HSE06 run on diamond cubic Si [Fd-3m], interstitial Si, charge +1, spin 1/2, about C3v symmetry, nucleus: Si with 4 Si at 2.35 to 2.37 Å, 4.49 Å from the atom with the most spin, mean of 3 alike (remark: this charge is never the stable one; the isotropic part lacks core polarization) finished: ²⁹Si A-tensor principal component of least magnitude = -57.4 MHz, ²⁹Si principal hyperfine coupling constant (intermediate in magnitude) = -57.6 MHz, largest-magnitude principal component of A(²⁹Si) = -64.8 MHz
HSE06 run on 4H-SiC [P63mc], vacancy of C, 4H polytype, charge +1, spin 1/2, on the quasi-cubic site of C, about Cs symmetry, nucleus: Si with 3 C at 1.86 to 1.90 Å, 3.24 Å from the atom with the most spin, mean of 2 alike (remark: the isotropic part lacks core polarization) finished: ²⁹Si A-tensor principal component of least magnitude = -102 MHz, ²⁹Si principal hyperfine coupling constant (intermediate in magnitude) = -105 MHz, largest-magnitude principal component of A(²⁹Si) = -151 MHz